Computed values

formula  case  theory  remark  energy referenced to the average over O sites, charge +1 [eV]
interstitial H in amorphous In-Ga-Zn oxide (In:Ga:Zn = 1:1:2)  mean over O sites bonded to 1 Ga + 3 Zn  DFT (r2SCAN)  a learned potential made the glass; not checked against measurements  0.09
interstitial H in amorphous InGaZnO4 of low density (5.53 g/cm³)  mean over O sites bonded to 1 Ga + 2 Zn  DFT (r2SCAN)  a learned potential made the glass; not checked against measurements  -0.23
interstitial H in amorphous In-Ga-Zn oxide (In:Ga:Zn = 4:2:3)  mean over O sites bonded to 3 In + 1 Ga  DFT (r2SCAN)  a learned potential made the glass; not checked against measurements  0.30
interstitial H in amorphous In-Zn oxide (In:Zn = 5:1)  mean over O sites bonded to 2 In + 2 Zn  DFT (r2SCAN)  a learned potential made the glass; not checked against measurements  0.02